{"compound": "Ni3RhRu", "space_group": "Cm", "method": "r2SCAN", "volume [Å³/atom]": 12}